First-principles data

Si: silicon with 2 N and 1 H added, in charge state +1, structure b302b5; PBEsol; energy relative to the initial configuration -0.30 eV